4H-carborundum, interstitial N (N$_{i}$) by the study of a defect in DD-RSH-CAM (with r2SCAN's lattice and size correction) -> E$_C$ − E$_D$ (DD-RSH-CAM) 2.28 eV, E$_A$ − E$_{VBM}$ of the defect (DD-RSH-CAM) 2.31 eV, min(E$_T$ − E$_V$, E$_C$ − E$_T$) for the deepest defect level in DD-RSH-CAM 1.08 eV
magnesium orthovanadate (Cmce), Si incorporated on the vanadium sublattice (Si$_{V}$) by the study of a defect in DD-RSH-CAM (with r2SCAN's lattice and size correction) -> E$_C$ − E$_D$ (DD-RSH-CAM) 5.15 eV, E$_A$ − E$_{VBM}$ of the defect (DD-RSH-CAM) 2.86 eV, min(E$_T$ − E$_V$, E$_C$ − E$_T$) for the deepest defect level in DD-RSH-CAM 2.86 eV
SnZn$_2$GeP$_4$ (I$\bar{4}$), antisite Sn on the Zn sublattice (Sn$_{Zn}$) by the study of a defect in DD-RSH-CAM (with r2SCAN's lattice and size correction) -> E$_C$ − E$_D$ (DD-RSH-CAM) 0.15 eV, min(E$_T$ − E$_V$, E$_C$ − E$_T$) for the deepest defect level in DD-RSH-CAM 0.76 eV
PbCs$_2$O$_2$ (P$\bar{1}$), Li incorporated on the Pb sublattice (Li$_{Pb}$) by the study of a defect in DD-RSH-CAM (with r2SCAN+rVV10's lattice and size correction) -> E$_C$ − E$_D$ (DD-RSH-CAM) 2.79 eV, E$_A$ − E$_{VBM}$ of the defect (DD-RSH-CAM) 1.94 eV, min(E$_T$ − E$_V$, E$_C$ − E$_T$) for the deepest defect level in DD-RSH-CAM 1.74 eV